First-principles data

Task: estimate the ωB97M-V//ωB97X-D3(BJ) result for the reaction N2H(g) + e⁻ → N2(g) + H⁻(g) (parent molecule: diazenyl radical) (remark: not checked against measurements; the neutral has a lower form).
Answer: thermochemical onset at 0 K -1.05 eV

Task: estimate the RPBE ΔSCF on r²SCAN+rVV10 geometries result for a surface Ru atom (bonded to H and 9 Ru, and to Cl of the adsorbate; 0.1 Å above the adsorbate-free surface's top heavy atom) beside the adsorbed product of the step SiH2Cl* → SiH2* + Cl* (earlier: SiH2Cl2 dissociates at its bond to Cl) on bare Ru(0001) (coverage 0.99 per nm²) (remark: its lab check passed, but had no case like this; two H had left the Si atom beforehand, which the equation doesn't show; the product may have lower forms).
Answer: Ru 3d5/2 binding energy (referenced to the Fermi level, calibrated to one measured line) 279.81 eV and Ru 3d5/2 core-level shift with respect to the substrate line -0.18 eV

Q: What does ωB97M-V/SMD//B3LYP-D4 give for the second transition state in the aqueous cleavage of the Si-Si bond of Si(SiH3)2(OH)-SiH3 (a cluster model of silicon) by F⁻ (1 further explicit water, etchant at 1 mol/L, associative path; at this point: Si-Si breaks)?
A: The Wiberg bond index of the Si–Si bond to the leaving group is 0.23, the net atomic charge of the silicon centre from intrinsic atomic orbitals is 1.06 e and the IAO charge on the leaving Si is -0.24 e.

Q: What does r²SCAN-D4/SMD//B3LYP-D4 with 12 explicit outer waters give for H⁺ release from aqueous [Ce(SO4)(H2O)7]⁺ to form dissolved [Ce(SO4)(OH)(H2O)6] (ligand, in any protonation state: sulfate) (remark: the same calculation in ωB97M-V/SMD missed its lab check; the method's mean absolute error on like measurements is 2.6 log units; Ce's f orbital was held fixed, which can move it by several kJ/mol)?
A: The pKa (25 °C) is 7.7.